crystal, symmetry, case, theory, remark, surface formation energy [J m-2]
cadmium orthosilicate(010), Pbam, 14.6 Å thick layer, PBEsol+D3, doubtful: it includes the strain energy of another functional's geometry, 1.79